Computed values

- bare ruthenium(0001), reaction HfCp(NMe2)3 → C11H22HfN3* + H* (by C-H scission; HfCp(NMe2)3 = (cyclopentadienyl)tris(dimethylamido)hafnium) at a full inhibitor layer of methanethiol (bound by MeSH → CH3S* + ½ H2; 6.3 per nm²), less one molecule per cell,, 1.57 nm² periodic slab model: r²SCAN+rVV10 (remark: the inhibitors move aside, over an unknown barrier) Bader charge of the reacting Ru atom at the transition state 0.06 e, Bader charge of the reacting C atom at the transition state 0.42 e, Bader charge of the reacting H atom at the transition state -0.16 e